schafarzikite-type zinc antimonite
functional: r²SCAN
bulk elastic modulus: 54 GPa

K2NiF4-type Ba2ZrO4
functional: r2SCAN for the defects, against the other code's G0W0 band edges
p-type pinning energy E_pin(p) − E_VBM(G₀W₀): 1.26 eV
n-type doping limit below the G0W0 CBM: -0.27 eV